DD-RSH-CAM gives ordered Mg0.2Zn0.8Te in I-4, tetragonal a calculated DD-RSH-CAM band gap of 2.88 eV.

r2SCAN+rVV10 predicts that CdC6H9N9·3H2O in Cc, monoclinic has a hole polaron level depth (ε_pol − E_VBM) of 2.52 eV and an energy gain upon hole self-trapping of 1.127 eV.

r2SCAN+U predicts that Cu16Mg7VO32 in Cm has a shear modulus of 35 GPa and a Young's modulus of 92 GPa.

r2SCAN+rVV10 predicts that KAgSe in P4/nmm, tetragonal has an incompressibility of 34 GPa.

DFT (PBEsol) gives IrGe in Pnma, orthorhombic a magnetic moment of 0.00 μB/atom.

DFT (r2SCAN) gives ThAuAl2 in Cmcm, orthorhombic a shear modulus of 32 GPa and a Young's modulus of 88 GPa.

DFT (r2SCAN) predicts that La3Pd7Ge4 in Immm has a magnetic moment of 0.00 μB/atom.

G₀W₀@r2SCAN (with r2SCAN's spin-orbit coupling added) gives CaLa2Se4 in I-42d a calculated G0W0+SOC direct band gap of 2.99 eV and a calculated ΔE_g (direct minus fundamental, SOC-corrected G0W0) of 0.00 eV.